Relaxed structures from a DFT study of Ti on Si's site near the interface of pseudomorphic Si0.75Ge0.25 on Si(001)

They can include metastable forms and reference structures, such as a clean host or a free molecule. Learned potentials proposed many of the starting structures, and made any amorphous part.

A periodic cell (Ge60Si419Ti), relaxed in HSE06:
480
Lattice="12.174 12.174 0 -12.174 12.174 0 0 0 32.9198" pbc="T T T"
Si -0.611 1.855 0.689
Ge -1.83 5.475 0.71
Si 1.83 6.683 0.706
Si -6.706 7.926 0.702
Si 5.469 7.927 0.703
Ge -3.054 9.135 0.71
Ge 9.12 9.135 0.71
Ge 0.63 10.307 0.687
Si -7.905 11.566 0.711
Si 4.271 11.565 0.711
Si -4.26 12.773 0.683
Si 7.914 12.773 0.682
Si -0.61 14.029 0.688
Si -9.137 15.205 0.708
Si 3.038 15.205 0.707
Si -5.495 16.462 0.686
Si 6.679 16.462 0.685
Ge -1.831 17.647 0.71
Si 1.83 18.857 0.705
Ge 0.63 22.481 0.687
Si -6.068 6.11 2.05
Si 6.106 6.11 2.05
Ge 0.013 0.026 2.083
Si -1.204 3.634 2.101
Si 2.405 4.849 2.057
Si -2.423 7.31 2.117
Si 1.231 8.478 2.105
Si -7.319 9.739 2.082
Si 4.856 9.739 2.083
Si -3.704 10.979 2.083
Si 8.469 10.98 2.083
Ge 0.013 12.2 2.083
Si -8.515 13.389 2.076
Si 3.661 13.389 2.074
Ge -4.864 14.618 2.079
Ge 7.31 14.618 2.078
Si -1.204 15.806 2.102
Si 2.406 17.023 2.056
Si -2.423 19.482 2.115
Si 1.232 20.651 2.104
Ge 4.248 5.497 3.434
Si -4.264 6.711 3.432
Ge 4.249 17.67 3.435
Si -4.263 18.885 3.432
Si -3.01 3.031 3.471
Si 0.602 4.275 3.457
Si -0.592 7.893 3.474
Si -9.134 9.135 3.462
Si 3.04 9.136 3.462
Si -5.507 10.354 3.454
Si 6.669 10.354 3.458
Ge -1.869 11.569 3.493
Ge 10.304 11.569 3.493
Si -10.309 12.784 3.464
Si 1.868 12.784 3.461
Si -6.705 13.969 3.458
Si 5.469 13.971 3.458
Si -3.009 15.203 3.474
Si 0.604 16.449 3.456
Si -0.592 20.065 3.47
Ge -3.642 4.879 4.849
Si 3.61 7.319 4.837
Si -4.884 8.518 4.781
Si 7.295 8.517 4.784
Si -1.201 9.709 4.824
Si -9.707 10.973 4.819
Si 2.468 10.976 4.818
Si -6.085 12.175 4.834
Si 6.088 12.178 4.835
Si 3.61 19.493 4.838
Si -1.201 21.879 4.819
Ge 1.209 2.434 4.867
Si 0.004 6.077 4.853
Si -2.453 13.418 4.892
Si 9.72 13.422 4.888
Ge 1.214 14.607 4.863
Ge -7.305 15.799 4.874
Ge 4.869 15.799 4.876
Ge -3.64 17.053 4.85
Si 0.006 18.251 4.852
Si -1.792 5.464 6.248
Si 1.822 6.682 6.221
Ge -6.695 7.884 6.203
Ge 5.479 7.884 6.201
Ge -3.045 9.082 6.193
Ge 0.621 10.37 6.218
Si -7.912 11.615 6.195
Si 4.26 11.619 6.196
Si -4.287 12.814 6.218
Si 7.887 12.822 6.216
Si -1.788 17.638 6.248
Si 1.822 18.855 6.223
Ge -3.039 21.253 6.197
Ge 0.618 22.535 6.214
Si -0.642 1.825 6.268
Si 3.03 3.048 6.283
Si -0.634 13.996 6.264
Si 3.03 15.223 6.285
Si -5.465 16.426 6.26
Si 6.708 16.427 6.263
Si -0.006 0.02 7.631
Si -1.218 3.65 7.636
Si 2.428 4.877 7.619
Si -2.463 7.249 7.607
Si 1.207 8.498 7.576
Ge -7.292 9.787 7.598
Ge 4.881 9.789 7.593
Ge -3.634 10.976 7.611
Ge 8.545 10.984 7.601
Si 0.001 12.202 7.643
Si -8.517 13.396 7.613
Si 3.656 13.399 7.62
Si -4.868 14.612 7.614
Si 7.303 14.614 7.62
Si -1.204 15.821 7.628
Si 2.429 17.052 7.623
Si -6.094 18.225 7.621
Si 6.079 18.225 7.624
Si -2.45 19.421 7.615
Si 1.208 20.67 7.58
Si 0.612 4.266 8.995
Si 4.261 5.443 8.983
Si -4.272 6.646 8.974
Ge -0.634 7.924 8.985
Ge 3.004 9.144 8.996
Si -5.462 10.356 9.002
Si 6.715 10.37 8.985
Si -1.796 11.575 9.024
Si 10.376 11.575 9.024
Si -10.345 12.789 8.97
Si 1.834 12.804 8.991
Si -6.696 14.027 8.973
Si 5.476 14.031 8.98
Si -3.034 15.195 8.977
Si 9.125 15.204 8.997
Si 0.616 16.44 9.001
Si 4.261 17.617 8.988
Si -4.269 18.822 8.969
Ge -0.619 20.089 9.003
Ge 3.006 21.316 9
Si 1.243 2.432 10.331
Si -3.667 17.006 10.325
Si -3.691 4.842 10.354
Si 0.007 6.086 10.36
Ge 3.659 7.267 10.403
Ge -4.858 8.502 10.377
Ge 7.323 8.521 10.354
Si -1.222 9.762 10.411
Si -9.799 10.986 10.371
Si 2.375 10.985 10.374
Ge -6.056 12.204 10.377
Ge 6.117 12.203 10.377
Si -2.441 13.386 10.365
Si 9.73 13.386 10.368
Si 1.255 14.628 10.359
Si -7.307 15.816 10.371
Si 4.865 15.82 10.382
Si 0.028 18.249 10.386
Ge 3.66 19.44 10.409
Si -1.221 21.937 10.413
Ge -0.583 1.796 11.746
Ge -1.855 5.509 11.736
Ge -0.583 13.971 11.746
Si -9.141 15.198 11.721
Si -5.457 16.41 11.713
Ge -1.856 17.684 11.735
Si 1.782 6.688 11.761
Si -6.674 7.87 11.797
Si 5.511 7.89 11.771
Si -3.036 9.161 11.781
Si 9.136 9.162 11.78
Si 0.606 10.341 11.772
Ge -7.954 11.578 11.763
Ge 4.22 11.577 11.765
Si -4.219 12.802 11.789
Si 7.951 12.803 11.79
Si 3.044 15.23 11.76
Si 6.685 16.43 11.754
Si 1.811 18.846 11.795
Si 0.609 22.516 11.77
Si 2.345 4.824 13.049
Si -2.479 7.338 13.143
Si 1.236 8.523 13.127
Si -8.57 13.415 13.147
Si 3.605 13.416 13.149
Si -4.847 14.63 13.125
Si 7.311 14.625 13.127
Si -5.966 18.255 13.066
Si -2.457 19.521 13.146
Si 1.251 20.702 13.124
Ge -1.241 3.651 13.182
Ge -7.29 9.712 13.186
Ge 4.882 9.709 13.188
Si -3.642 10.971 13.155
Si 8.529 10.972 13.156
Si 0.009 12.134 13.165
Ge -1.218 15.835 13.178
Si 2.448 17.039 13.152
Si 6.095 18.234 13.161
Si 0.01 24.306 13.165
Si 0.627 4.249 14.526
Ti 4.26 5.482 14.518
Si -4.269 6.699 14.531
Ge -0.623 7.947 14.514
Si -1.821 11.556 14.521
Si 10.352 11.556 14.521
Si -10.348 12.744 14.521
Si 1.82 12.759 14.521
Ge -6.693 13.99 14.521
Ge 5.468 14.002 14.53
Si -3.081 15.249 14.542
Si 9.073 15.242 14.545
Si 0.647 16.438 14.526
Si 4.263 17.652 14.53
Si -4.241 18.885 14.535
Ge -0.603 20.129 14.514
Si 3.01 9.124 14.558
Si -5.436 10.351 14.554
Si 6.733 10.36 14.556
Si 3.025 21.28 14.557
Ge 1.231 2.413 15.923
Si -3.665 4.888 15.913
Ge 0.019 6.074 15.933
Si -4.859 8.518 15.908
Si 7.313 8.527 15.908
Si -1.23 9.773 15.929
Si -9.742 10.941 15.905
Si 2.424 10.959 15.903
Si -6.086 12.141 15.926
Si 6.083 12.152 15.928
Ge -2.457 13.396 15.914
Ge 9.714 13.394 15.916
Ge 1.227 14.6 15.924
Si 4.871 15.856 15.926
Si -3.66 17.062 15.914
Ge 0.021 18.251 15.934
Si 3.659 19.468 15.91
Si -1.228 21.949 15.929
Si 3.625 7.389 16.011
Si -7.272 15.77 16.024
Si -0.619 1.828 17.32
Si -1.851 5.465 17.299
Si 1.835 6.711 17.349
Si -6.69 7.918 17.269
Si 5.5 7.943 17.303
Si -3.045 9.13 17.283
Si 9.129 9.132 17.283
Si 0.605 10.358 17.282
Si -7.924 11.555 17.276
Si 4.251 11.555 17.277
Si -4.295 12.771 17.31
Si 7.876 12.768 17.311
Si -0.619 14.004 17.321
Si -9.114 15.203 17.34
Si 3.077 15.229 17.306
Si -5.447 16.442 17.318
Si 6.695 16.45 17.284
Si -1.848 17.64 17.3
Si 1.867 18.877 17.313
Si 0.607 22.533 17.282
Si -6.088 6.097 18.646
Si -2.437 7.306 18.649
Si -7.307 9.736 18.641
Si 3.662 13.387 18.647
Si 7.296 14.616 18.648
Si -2.436 19.48 18.648
Si 1.222 20.706 18.647
Si -1.226 3.654 18.666
Si 2.442 4.868 18.676
Si 6.09 6.1 18.655
Si 1.201 8.542 18.672
Si 4.876 9.755 18.666
Si -3.661 10.948 18.656
Si 8.514 10.948 18.659
Si -0.001 12.173 18.659
Si 12.173 12.171 18.661
Si -8.523 13.367 18.672
Si -4.858 14.608 18.672
Si -1.225 15.829 18.669
Si 2.446 17.044 18.667
Si 0.605 4.264 20.021
Si 4.269 5.483 20.024
Si -4.264 6.701 20.01
Si -0.621 7.918 20.023
Si -9.13 9.135 20.012
Si 3.043 9.137 20.016
Si -5.486 10.343 20.013
Si 6.696 10.355 20.03
Si -1.831 11.561 20.014
Si 10.344 11.56 20.014
Si -10.353 12.774 20.027
Si 1.83 12.786 20.009
Si -6.694 13.999 20.019
Si 5.479 14.002 20.016
Si -3.038 15.211 20.035
Si 9.122 15.215 20.017
Si 0.61 16.439 20.015
Si 4.269 17.658 20.02
Si -4.26 18.877 20.017
Si -0.606 20.087 20.005
Si 1.215 2.435 21.376
Si -3.657 4.872 21.371
Si -0.003 6.091 21.377
Si 3.651 7.31 21.377
Si -4.874 8.522 21.376
Si 7.302 8.524 21.381
Si -1.227 9.741 21.381
Si -9.74 10.952 21.383
Si 2.437 10.963 21.375
Si -6.085 12.172 21.375
Si 6.092 12.183 21.383
Si -2.43 13.383 21.384
Si 9.736 13.388 21.374
Si 1.218 14.61 21.372
Si -7.302 15.826 21.378
Si 4.871 15.828 21.375
Si -3.654 17.047 21.376
Si 0.001 18.265 21.372
Si 3.651 19.483 21.374
Si -1.219 21.909 21.372
Si -0.612 1.825 22.733
Si 3.041 3.047 22.733
Si -1.83 5.479 22.732
Si 1.825 6.699 22.735
Si -6.699 7.914 22.735
Si 5.476 7.915 22.738
Si -3.051 9.132 22.74
Si 9.131 9.13 22.736
Si 0.607 10.351 22.732
Si -7.913 11.567 22.735
Si 4.262 11.57 22.735
Si -4.261 12.778 22.738
Si 7.916 12.784 22.741
Si -0.604 13.998 22.736
Si 3.043 15.221 22.732
Si -5.477 16.435 22.737
Si 6.696 16.435 22.735
Si -1.825 17.654 22.732
Si 1.825 18.873 22.733
Si 0.605 22.518 22.736
Si -1.22 3.653 24.092
Si 2.433 4.872 24.093
Si -6.089 6.088 24.093
Si 6.085 6.087 24.095
Si -2.438 7.304 24.093
Si 1.216 8.525 24.093
Si -7.305 9.741 24.094
Si 4.869 9.742 24.093
Si -3.655 10.956 24.101
Si 8.523 10.957 24.097
Si 0.002 12.174 24.096
Si 12.172 12.174 24.093
Si -8.523 13.394 24.092
Si 3.651 13.396 24.093
Si -4.869 14.607 24.093
Si 7.306 14.611 24.096
Si -1.217 15.827 24.092
Si 2.433 17.046 24.091
Si -2.435 19.477 24.094
Si 1.215 20.695 24.096
Si -3.043 3.044 25.455
Si 0.607 4.263 25.451
Si 4.259 5.478 25.451
Si -4.262 6.694 25.453
Si -0.611 7.914 25.452
Si -9.132 9.133 25.451
Si 3.042 9.134 25.451
Si -5.482 10.347 25.457
Si 6.695 10.348 25.453
Si -1.826 11.567 25.456
Si 10.348 11.567 25.456
Si -10.35 12.786 25.451
Si 1.827 12.786 25.454
Si -6.697 14 25.451
Si 5.478 14.001 25.451
Si -3.043 15.216 25.452
Si 0.608 16.437 25.452
Si 4.259 17.652 25.45
Si -4.26 18.868 25.453
Si -0.611 20.086 25.455
Si 1.216 2.438 26.811
Si -3.655 4.867 26.813
Si -0.003 6.088 26.812
Si 3.65 7.306 26.806
Si -4.869 8.52 26.812
Si 7.306 8.52 26.81
Si -1.218 9.74 26.813
Si -9.74 10.96 26.809
Si 2.436 10.96 26.811
Si -6.091 12.174 26.812
Si 6.085 12.174 26.811
Si -2.435 13.393 26.816
Si 9.739 13.393 26.816
Si 1.217 14.613 26.812
Si -7.306 15.826 26.809
Si 4.868 15.826 26.809
Si -3.655 17.04 26.812
Si -0.002 18.261 26.814
Si 3.65 19.48 26.807
Si -1.217 21.914 26.814
Si -0.607 1.831 28.174
Si 3.044 3.046 28.17
Si -1.829 5.475 28.171
Si 1.827 6.699 28.168
Si -6.697 7.91 28.165
Si 5.478 7.91 28.164
Si -3.044 9.133 28.172
Si 9.13 9.132 28.172
Si 0.611 10.35 28.169
Si -7.917 11.568 28.173
Si 4.259 11.567 28.173
Si -4.266 12.783 28.171
Si 7.909 12.783 28.171
Si -0.607 14.004 28.174
Si 3.045 15.22 28.17
Si -5.483 16.431 28.171
Si 6.691 16.432 28.172
Si -1.83 17.647 28.171
Si 1.827 18.873 28.169
Si 0.611 22.524 28.169
Si -1.218 3.654 29.538
Si 2.436 4.874 29.527
Si 6.078 6.083 29.526
Si -2.441 7.301 29.526
Si 1.221 8.525 29.528
Si -7.302 9.735 29.521
Si 4.873 9.735 29.521
Si -3.654 10.96 29.532
Si 8.52 10.96 29.531
Si -12.169 12.176 29.528
Si 0.005 12.176 29.528
Si -8.523 13.396 29.533
Si 3.652 13.396 29.533
Si -4.877 14.605 29.533
Si 7.298 14.606 29.533
Si -1.219 15.827 29.538
Si 2.437 17.048 29.527
Si 6.078 18.258 29.527
Si -2.441 19.474 29.525
Si 1.221 20.699 29.528
Si 0.616 4.265 30.89
Si 4.255 5.48 30.897
Si -4.273 6.696 30.881
Si -0.61 7.908 30.875
Si -9.12 9.125 30.887
Si 3.055 9.125 30.887
Si -5.484 10.349 30.886
Si 6.691 10.349 30.886
Si -1.823 11.574 30.884
Si 10.351 11.574 30.883
Si -10.347 12.784 30.892
Si 1.828 12.784 30.892
Si -6.701 14.001 30.901
Si 5.473 14.001 30.901
Si -3.051 15.212 30.891
Si 9.124 15.213 30.891
Si 0.616 16.439 30.89
Si 4.255 17.654 30.897
Si -4.273 18.87 30.881
Si -0.61 20.082 30.875
Si -3.68 4.867 32.234
Si 0.02 6.099 32.242
Si -4.901 8.515 32.238
Si 7.274 8.515 32.238
Si -1.221 9.735 32.216
Si -9.699 10.961 32.236
Si 2.475 10.96 32.236
Si -3.681 17.04 32.234
Si 0.02 18.272 32.242
Si -1.221 21.909 32.216
Si 1.22 2.438 32.252
Si 3.649 7.304 32.264
Si -6.089 12.171 32.255
Si 6.086 12.17 32.255
Si -2.432 13.392 32.256
Si 9.742 13.392 32.256
Si 1.22 14.612 32.251
Si -7.319 15.828 32.261
Si 4.855 15.828 32.261
Si 3.649 19.478 32.263

A periodic cell (Ge60Si419Ti, charge -1, net moment 1 μB), relaxed in HSE06:
480
Lattice="12.174 12.174 0 -12.174 12.174 0 0 0 32.9198" pbc="T T T"
Si -0.61 1.856 0.688
Ge -1.83 5.477 0.71
Si 1.83 6.684 0.706
Si -6.706 7.926 0.702
Si 5.469 7.926 0.703
Ge -3.054 9.135 0.71
Ge 9.12 9.135 0.71
Ge 0.631 10.307 0.687
Si -7.906 11.566 0.71
Si 4.272 11.564 0.71
Si -4.26 12.773 0.683
Si 7.914 12.773 0.682
Si -0.61 14.029 0.688
Si -9.137 15.205 0.708
Si 3.038 15.205 0.707
Si -5.495 16.462 0.686
Si 6.678 16.463 0.684
Ge -1.831 17.646 0.71
Si 1.83 18.857 0.704
Ge 0.63 22.482 0.686
Si -6.069 6.11 2.05
Ge 0.013 0.026 2.083
Si -1.204 3.635 2.1
Si 2.406 4.849 2.057
Si 6.106 6.11 2.051
Si -2.423 7.31 2.117
Si 1.231 8.478 2.106
Si -7.321 9.739 2.08
Si 4.856 9.739 2.084
Si -3.705 10.98 2.082
Si 8.469 10.98 2.083
Ge 0.013 12.2 2.082
Si -8.515 13.389 2.077
Si 3.662 13.389 2.073
Ge -4.864 14.618 2.08
Ge 7.309 14.619 2.077
Si -1.204 15.806 2.102
Si 2.407 17.023 2.056
Si -2.424 19.481 2.114
Si 1.232 20.651 2.103
Ge 4.248 5.497 3.436
Si -4.265 6.712 3.432
Ge 4.248 17.671 3.436
Si -4.263 18.885 3.433
Si -3.01 3.033 3.468
Si 0.602 4.276 3.457
Si -0.593 7.893 3.474
Si -9.135 9.135 3.462
Si 3.04 9.136 3.463
Si -5.509 10.354 3.451
Si 6.669 10.354 3.458
Ge -1.869 11.569 3.492
Ge 10.304 11.569 3.492
Si -10.309 12.784 3.464
Si 1.869 12.783 3.458
Si -6.705 13.97 3.458
Si 5.469 13.971 3.457
Si -3.009 15.203 3.475
Si 0.605 16.448 3.456
Si -0.592 20.063 3.467
Ge -3.643 4.879 4.849
Si 3.61 7.32 4.838
Si -4.887 8.519 4.778
Si 7.294 8.517 4.785
Si -1.202 9.709 4.824
Si -9.707 10.972 4.819
Si 2.467 10.977 4.818
Si -6.085 12.175 4.833
Si 6.088 12.179 4.835
Si 3.609 19.494 4.839
Si -1.202 21.876 4.816
Ge 1.209 2.434 4.867
Si 0.004 6.077 4.854
Si -2.452 13.418 4.891
Si 9.72 13.425 4.884
Ge 1.217 14.606 4.861
Ge -7.304 15.799 4.875
Ge 4.869 15.799 4.877
Ge -3.64 17.053 4.851
Si 0.007 18.251 4.851
Si -1.793 5.464 6.247
Si 1.821 6.682 6.222
Ge -6.695 7.885 6.204
Ge 5.479 7.885 6.202
Ge -3.05 9.085 6.19
Ge 0.62 10.37 6.218
Si -7.912 11.615 6.195
Si 4.26 11.62 6.195
Si -4.287 12.814 6.218
Si 7.889 12.826 6.211
Si -1.786 17.638 6.247
Si 1.822 18.855 6.224
Ge -3.038 21.254 6.196
Ge 0.616 22.531 6.21
Si -0.644 1.824 6.267
Si 3.03 3.049 6.284
Si -0.63 13.994 6.261
Si 3.03 15.222 6.287
Si -5.465 16.427 6.261
Si 6.708 16.427 6.264
Si -0.009 0.014 7.626
Si -1.219 3.65 7.635
Si 2.428 4.877 7.62
Si -2.469 7.252 7.6
Si 1.206 8.499 7.576
Ge -7.292 9.788 7.6
Ge 4.879 9.791 7.593
Ge -3.634 10.977 7.613
Ge 8.548 10.991 7.595
Si 0.001 12.202 7.644
Si -8.516 13.395 7.613
Si 3.656 13.398 7.621
Si -4.867 14.611 7.613
Si 7.303 14.614 7.622
Si -1.199 15.819 7.622
Si 2.429 17.052 7.624
Si -6.094 18.226 7.622
Si 6.079 18.225 7.625
Si -2.45 19.421 7.613
Si 1.208 20.67 7.582
Si 0.61 4.265 8.993
Si 4.261 5.444 8.986
Si -4.272 6.646 8.975
Ge -0.643 7.927 8.975
Ge 3.005 9.14 8.998
Si -5.463 10.358 9.005
Si 6.72 10.377 8.975
Si -1.796 11.576 9.027
Si 10.376 11.576 9.024
Si -10.35 12.784 8.961
Si 1.834 12.802 8.993
Si -6.696 14.03 8.974
Si 5.475 14.029 8.983
Si -3.026 15.193 8.968
Si 9.125 15.203 8.998
Si 0.615 16.44 9.002
Si 4.261 17.617 8.989
Si -4.267 18.823 8.967
Ge -0.62 20.089 9.005
Ge 3.005 21.317 9.003
Si 1.244 2.424 10.319
Si 0.001 6.094 10.346
Ge 7.322 8.531 10.341
Si -3.663 16.999 10.313
Si -3.689 4.842 10.357
Ge 3.66 7.267 10.407
Ge -4.857 8.503 10.379
Si -1.22 9.761 10.412
Si -9.798 10.99 10.372
Si 2.375 10.983 10.376
Ge -6.056 12.207 10.38
Ge 6.114 12.2 10.379
Si -2.443 13.388 10.366
Si 9.732 13.386 10.372
Si 1.253 14.627 10.36
Si -7.306 15.816 10.374
Si 4.864 15.819 10.383
Si 0.025 18.249 10.389
Ge 3.661 19.441 10.41
Si -1.222 21.937 10.416
Ge -0.58 1.8 11.746
Si 3.018 3.03 11.709
Ge -1.85 5.507 11.735
Si 1.77 6.676 11.748
Ge -0.585 13.971 11.749
Si -5.447 16.424 11.703
Ge -1.861 17.685 11.734
Si -6.673 7.873 11.8
Si 5.529 7.883 11.759
Si -3.035 9.161 11.783
Si 9.133 9.159 11.779
Si 0.61 10.334 11.776
Ge -7.955 11.589 11.769
Ge 4.221 11.565 11.771
Si -4.222 12.81 11.794
Si 7.95 12.8 11.79
Si 3.044 15.228 11.762
Si 6.685 16.429 11.754
Si 1.81 18.847 11.796
Si 0.61 22.519 11.771
Si 2.349 4.829 13.027
Si -5.975 18.252 13.05
Si -2.475 7.336 13.143
Si 1.246 8.512 13.126
Si -8.567 13.432 13.148
Si 3.603 13.41 13.149
Si -4.857 14.64 13.124
Si 7.309 14.623 13.128
Si 1.253 20.704 13.125
Ge -1.234 3.654 13.191
Ge -7.288 9.717 13.186
Ge 4.88 9.69 13.188
Si -3.643 10.973 13.155
Si 8.527 10.969 13.157
Si 0.009 12.131 13.165
Ge -1.223 15.837 13.179
Si 2.447 17.038 13.153
Si 6.096 18.234 13.162
Si -2.465 19.519 13.153
Si 0.012 24.31 13.166
Si 0.646 4.256 14.512
Ti 4.256 5.48 14.515
Si -4.266 6.697 14.531
Ge -0.615 7.943 14.515
Si -1.821 11.556 14.523
Si 10.352 11.556 14.52
Si -10.344 12.752 14.521
Si 1.819 12.757 14.524
Ge -6.699 14.013 14.536
Ge 5.466 13.998 14.53
Si 9.072 15.24 14.542
Si -3.089 15.252 14.542
Si 0.644 16.439 14.526
Si 4.263 17.651 14.53
Si -4.259 18.878 14.523
Ge -0.605 20.131 14.51
Si 3.015 9.104 14.571
Si -5.434 10.353 14.558
Si 6.729 10.352 14.555
Si 3.027 21.284 14.557
Ge 1.245 2.426 15.924
Si -3.661 4.886 15.913
Ge 0.036 6.072 15.934
Si -4.857 8.517 15.907
Si 7.302 8.516 15.909
Si -1.227 9.771 15.928
Si -9.741 10.946 15.905
Si 2.426 10.951 15.896
Si 6.082 12.147 15.928
Si -6.088 12.15 15.92
Ge -2.461 13.398 15.913
Ge 9.717 13.394 15.916
Ge 1.225 14.601 15.923
Si 4.871 15.855 15.925
Si -3.675 17.063 15.916
Ge 0.016 18.253 15.934
Si 3.659 19.469 15.91
Si -1.23 21.949 15.929
Si 3.628 7.378 16.028
Si -7.273 15.785 16.043
Si -0.61 1.832 17.314
Si -1.841 5.466 17.294
Si -6.689 7.918 17.268
Si 5.487 7.95 17.314
Si -3.043 9.129 17.283
Si 9.122 9.128 17.278
Si 0.608 10.356 17.283
Si 4.249 11.549 17.277
Si -7.922 11.56 17.277
Si -4.298 12.773 17.312
Si 7.877 12.766 17.309
Si -0.621 14.005 17.32
Si 3.076 15.229 17.305
Si -5.451 16.425 17.333
Si 6.697 16.449 17.282
Si -1.856 17.639 17.296
Si 1.865 18.877 17.311
Si 0.607 22.535 17.279
Si 1.84 6.727 17.362
Si -9.098 15.195 17.353
Si -6.088 6.097 18.645
Si -2.435 7.304 18.648
Si -7.307 9.737 18.639
Si 3.662 13.384 18.644
Si 7.297 14.615 18.647
Si -2.439 19.48 18.646
Si 1.222 20.708 18.646
Si 0 0 18.66
Si -1.223 3.654 18.664
Si 2.442 4.868 18.675
Si 6.091 6.099 18.654
Si 1.192 8.541 18.684
Si 4.883 9.758 18.677
Si -3.661 10.948 18.653
Si 8.512 10.946 18.658
Si -0.001 12.172 18.656
Si -8.529 13.362 18.684
Si -4.847 14.607 18.686
Si -1.227 15.83 18.668
Si 2.446 17.045 18.666
Si 0.608 4.264 20.021
Si 4.27 5.483 20.022
Si -4.263 6.701 20.008
Si -0.627 7.923 20.032
Si -9.13 9.135 20.011
Si 3.042 9.139 20.017
Si -5.485 10.344 20.012
Si 6.698 10.363 20.038
Si -1.831 11.561 20.014
Si 10.344 11.56 20.01
Si -10.354 12.766 20.035
Si 1.83 12.785 20.008
Si -6.693 13.997 20.021
Si 5.479 14.001 20.014
Si -3.031 15.205 20.045
Si 9.124 15.214 20.014
Si 0.609 16.439 20.014
Si 4.269 17.657 20.019
Si -4.262 18.876 20.017
Si -0.608 20.087 20.002
Si 1.214 2.434 21.377
Si -3.656 4.872 21.369
Si -0.004 6.09 21.378
Si 3.651 7.309 21.375
Si -4.874 8.522 21.375
Si 7.303 8.525 21.382
Si -1.233 9.744 21.387
Si -9.743 10.946 21.389
Si 2.437 10.963 21.376
Si -6.085 12.171 21.377
Si 6.094 12.188 21.388
Si -2.424 13.38 21.39
Si 9.736 13.388 21.373
Si 1.219 14.61 21.37
Si -7.302 15.827 21.377
Si 4.872 15.828 21.374
Si -3.652 17.047 21.377
Si 0 18.266 21.371
Si 3.651 19.483 21.372
Si -1.219 21.909 21.37
Si -0.612 1.825 22.733
Si 3.042 3.046 22.733
Si -1.83 5.479 22.733
Si 1.825 6.699 22.734
Si -6.699 7.914 22.735
Si 5.476 7.915 22.737
Si -3.055 9.134 22.744
Si 9.131 9.131 22.737
Si 0.607 10.351 22.733
Si -7.913 11.566 22.737
Si 4.262 11.572 22.736
Si -4.259 12.777 22.739
Si 7.918 12.788 22.744
Si -0.599 13.996 22.741
Si 3.043 15.221 22.731
Si -5.477 16.435 22.736
Si 6.697 16.436 22.734
Si -1.825 17.654 22.733
Si 1.825 18.873 22.732
Si 0.603 22.514 22.739
Si -1.22 3.652 24.093
Si 2.433 4.872 24.091
Si -6.089 6.088 24.092
Si 6.086 6.087 24.094
Si -2.438 7.304 24.094
Si 1.216 8.525 24.092
Si -7.305 9.74 24.095
Si 4.87 9.743 24.093
Si -3.657 10.957 24.105
Si 8.524 10.957 24.097
Si 0.004 12.173 24.101
Si 12.171 12.173 24.093
Si -8.523 13.394 24.092
Si 3.652 13.396 24.094
Si -4.868 14.607 24.093
Si 7.308 14.614 24.098
Si -1.216 15.826 24.092
Si 2.433 17.045 24.09
Si -2.434 19.478 24.095
Si 1.213 20.692 24.098
Si 4.259 17.652 25.45
Si -3.043 3.045 25.457
Si 0.607 4.263 25.451
Si 4.259 5.478 25.45
Si -4.262 6.694 25.453
Si -0.611 7.914 25.452
Si -9.133 9.132 25.451
Si 3.043 9.134 25.45
Si -5.483 10.347 25.459
Si 6.695 10.348 25.453
Si -1.826 11.567 25.457
Si 10.348 11.567 25.457
Si -10.35 12.785 25.451
Si 1.829 12.786 25.456
Si -6.697 14 25.45
Si 5.479 14.002 25.451
Si -3.043 15.215 25.452
Si 0.609 16.437 25.452
Si -4.261 18.868 25.452
Si -0.611 20.084 25.458
Si 1.216 2.438 26.811
Si -3.655 4.868 26.815
Si -0.002 6.088 26.812
Si 3.651 7.306 26.806
Si -4.869 8.52 26.813
Si 7.306 8.52 26.81
Si -1.217 9.739 26.814
Si -9.74 10.96 26.809
Si 2.437 10.959 26.812
Si -6.092 12.175 26.813
Si 6.085 12.174 26.811
Si -2.435 13.393 26.817
Si 9.739 13.393 26.817
Si 1.217 14.612 26.813
Si -7.306 15.826 26.808
Si 4.869 15.826 26.809
Si -3.655 17.04 26.811
Si -0.002 18.259 26.816
Si 3.65 19.479 26.807
Si -1.217 21.913 26.814
Si -0.607 1.831 28.174
Si 3.044 3.046 28.169
Si -1.829 5.476 28.172
Si 1.827 6.699 28.167
Si -6.697 7.909 28.165
Si 5.478 7.91 28.163
Si -3.044 9.132 28.173
Si 9.13 9.132 28.172
Si 0.612 10.35 28.169
Si -7.918 11.568 28.173
Si 4.26 11.567 28.173
Si -4.266 12.783 28.171
Si 7.909 12.783 28.171
Si -0.607 14.004 28.175
Si 3.045 15.22 28.171
Si -5.483 16.431 28.17
Si 6.691 16.432 28.172
Si -1.83 17.647 28.172
Si 1.827 18.872 28.169
Si 0.611 22.524 28.169
Si 0.005 0.003 29.528
Si -1.218 3.655 29.538
Si 2.436 4.874 29.526
Si 6.078 6.083 29.526
Si -2.44 7.302 29.526
Si 1.222 8.525 29.528
Si -7.303 9.735 29.521
Si 4.873 9.734 29.521
Si -3.654 10.96 29.532
Si 8.521 10.959 29.531
Si 0.005 12.176 29.528
Si -8.524 13.396 29.533
Si 3.652 13.395 29.533
Si -4.877 14.605 29.532
Si 7.298 14.606 29.533
Si -1.219 15.827 29.539
Si 2.437 17.047 29.527
Si 6.078 18.258 29.527
Si -2.441 19.474 29.525
Si 1.221 20.699 29.528
Si 0.616 4.266 30.89
Si 4.255 5.48 30.897
Si -4.273 6.697 30.881
Si -0.609 7.909 30.875
Si -9.12 9.125 30.887
Si 3.055 9.125 30.887
Si -5.484 10.35 30.886
Si 6.691 10.348 30.886
Si -1.823 11.574 30.884
Si 10.351 11.574 30.883
Si -10.347 12.785 30.892
Si 1.829 12.784 30.892
Si -6.701 14.002 30.901
Si 5.474 14.001 30.9
Si -3.052 15.212 30.891
Si 9.124 15.214 30.891
Si 0.616 16.439 30.89
Si 4.255 17.654 30.897
Si -4.273 18.869 30.881
Si -0.611 20.081 30.875
Si -3.68 4.867 32.234
Si 0.02 6.099 32.242
Si -4.901 8.515 32.238
Si 7.274 8.514 32.239
Si -1.221 9.735 32.216
Si -9.7 10.961 32.235
Si 2.476 10.96 32.236
Si -3.681 17.039 32.234
Si 0.019 18.271 32.242
Si -1.221 21.909 32.216
Si 1.22 2.439 32.252
Si 3.65 7.304 32.264
Si -6.089 12.171 32.255
Si 6.086 12.17 32.254
Si -2.432 13.392 32.256
Si 9.742 13.393 32.256
Si 1.22 14.612 32.251
Si -7.319 15.828 32.262
Si 4.856 15.828 32.26
Si 3.649 19.478 32.263
